According to DFT-r2SCAN, the Pd-Bi compound Pd₃Bi₂ (space group P6̄m2) has a formation energy from the elements of -0.18 eV/atom.
At the r2SCAN+rVV10 level, ZnGaAlTe4 (space group I-4) shows a calculated E_g of 1.35 eV.